First-principles data

With r2SCAN+D3(BJ), we obtain for TaTi2SnSe8 (P2/m) a minimum first-shell distance around Ta of 2.571 angstrom and a longest Ta bond length in the first coordination shell of 2.597 angstrom.
With PBEsol, we obtain for InTaN2O (C2/m) a minimum first-shell distance around Ta of 2.020 angstrom and a longest Ta bond length in the first coordination shell of 2.094 angstrom.